DFT results

Q: What does PET-OMat-S (machine-learned potential) give for KNaH2 [P4/mmm] (applied [110]–[001] shear of +1.5%)?
A: The lowest zone-center optical phonon frequency (negative if imaginary) is -101.6 cm⁻¹.

Task: estimate the PET-OMat-S (machine-learned potential) result for Mg3Sb2 [P-3m1] (+0.8% uniaxial strain along [0001]).
Answer: lowest zone-center optical phonon frequency (negative if imaginary) 71.09 cm⁻¹

Q: What does GGA-PBEsol give for WMo [Cmmm]?
A: The lowest zone-center optical phonon frequency (negative if imaginary) is 144.6 cm⁻¹.

Task: estimate the LDA result for AlSn [P-6m2].
Answer: lowest zone-center optical phonon frequency (negative if imaginary) 134.9 cm⁻¹

Q: What does GGA-PBE give for Zn2STe [P3m1] (at 1.5 GPa)?
A: The lowest zone-center optical phonon frequency (negative if imaginary) is 46.02 cm⁻¹.

Task: estimate the SevenNet-0 (machine-learned potential) result for TaCo6Ge6 [P6/mmm].
Answer: lowest zone-center optical phonon frequency (negative if imaginary) -62.55 cm⁻¹

Task: estimate the GGA-PBE result for TaAg [Cmmm].
Answer: lowest zone-center optical phonon frequency (negative if imaginary) -32.28 cm⁻¹

Task: estimate the GFN1-xTB (tight binding) result for AlB3N3P [Cm].
Answer: lowest zone-center optical phonon frequency (negative if imaginary) 46.69 cm⁻¹